compound & space group & method & result \\
\hline
Cs$_{2}$AgF$_{6}$ & I4/mmm & r²SCAN+rVV10 & decomposition energy per F$_{2}$ released 2.07 eV per molecule; first-stage gravimetric F$_{2}$ release capacity 7.8 % \\
ThPd & Pnma & PBE & heat of formation -0.76 eV atom⁻¹ \\